Computed values

Compound & Case & Functional & Remark & O 1s XPS binding energy shift (initial-state approximation) referenced to the mean of all O sites in the defect-free film [eV] & ΔE$_B$(O 1s, initial state) with respect to the same site in the defect-free cell [eV] \\
\hline
amorphous InGaZnO4 & O atom (of a hydroxyl; neighbours Ga at 1.88 Å (which has 4 O), Zn at 2.09 Å (5 O), Zn at 2.25 Å (5 O); H at 0.974 Å; 0.97 Å from the defect) at interstitial H (charge +1; as a hydroxyl; nearest metals Ga at 2.4 Å, Zn at 2.5 Å, Zn at 2.7 Å, Zn at 2.8 Å and Ga at 3.0 Å) & r2SCAN & not checked against measurements; a learned potential made the glass; without the cell's charged background, about 0.2 eV higher per unit of positive charge; with the core hole its sign may differ & 1.17 & 1.90 \\